DFT results

When Y₆Ru₂Al (space group Immm, No. 71) is calculated with r²SCAN, the colour CIELAB (L*) is 80, the colour CIELAB (a*) is -1, the colour CIELAB (b*) is -1 and the colour CIELAB (C*) is 1. When Y₂ZrInC (space group P4/mmm, No. 123) is calculated with r²SCAN, the field gradient Vzz (In) is -4.86 ×10²¹ V/m², the field gradient's asymmetry (In) is 0.00, the quadrupole coupling size (In) is 90.8 MHz, the highest NQR line (In) is 15.1 MHz, the field gradient Vzz (C) is -0.82 ×10²¹ V/m² and the field gradient's asymmetry (C) is 0.00. When Sr₂GdCu₂GaO₇ (space group Ima2, No. 46) is calculated with r²SCAN+U, the largest spin moment within a sphere is 6.88 μB, the mean spin splitting in the top 1 eV of filled states is 0.007 eV, the mean spin splitting in the bottom 1 eV of empty states is 0.001 eV and the best other order less best altermagnet is 0.0 meV per magnetic atom. We ran r²SCAN on ScAlSn (space group Cmcm, No. 63) (remark: metallic, and in good metals electrons carry most of the heat) and found that its electronic thermal conductivity by Wiedemann Franz at 300 K is 28 W/(m K), its bulk over shear modulus is 2.22, its longitudinal sound speed is 4.95 km/s, its transverse sound speed is 2.62 km/s, its mean sound speed is 2.93 km/s, its Debye temperature is 316 K and its minimum lattice thermal conductivity is 0.74 W/(m K). When CaMgAgGe₂ (space group I4̄m2, No. 119) is calculated with r²SCAN, the interband ε2 (0.5 eV) is 10, the interband ε2 (0.75 eV) is 6.3, the interband ε2 (1 eV) is 5.6, the interband ε2 (1.25 eV) is 8.8, the interband ε2 (1.5 eV) is 12 and the interband ε2 (2 eV) is 18. We ran r²SCAN on CsBaVO₄ (space group Pnma, No. 62) and found that its electron density of states mass is 11 m_e, its effective density of conduction states at 300 K is 9.7e+20 per cm³, its distance to the next conduction band is 0.00 eV, its hole mass is 5.8 m_e, its hole density of states mass is 8.6 m_e and its effective density of valence states at 300 K is 6.3e+20 per cm³. When RbNa2PtF8 (space group P2/m) is calculated with r²SCAN, the volume is 15.9 Å³ per atom. We ran r²SCAN on Zr₆Pd₇Al₁₆ (space group Fm3̄m, No. 225) and found that its plasma frequency is 2.70 eV, its rms Fermi velocity is 4.20 ×10⁵ m/s and its resistivity times mean free path is 31.8 ×10⁻¹⁶ Ω m². When EuAtBr (space group Pnma) is calculated with r²SCAN+rVV10, the site moments (Eu) is 6.93 μB and the site moments (At) is -0.04 μB. When Pd5PtCu4 (space group P4/mmm) is calculated with r²SCAN, the states at Fermi level with spin-orbit coupling is 0.85 per eV per atom. We ran r²SCAN+U+rVV10 on Rb₂CuCl₄ (rubidium tetrachlorocuprate(II)) (space group Cmce, No. 64) and found that its mean Bader charge (Rb) is 0.87 e, its mean Bader charge (Cu) is 1.01 e and its mean Bader charge (Cl) is -0.69 e. When C₁₇H₁₉IN₂O (space group P1̄, No. 2) is calculated with r²SCAN+rVV10, the mean Bader charge (C) is 0.16 e, the mean Bader charge (H) is 0.05 e, the mean Bader charge (O) is -1.21 e, the mean Bader charge (N) is -1.24 e and the mean Bader charge (I) is 0.11 e.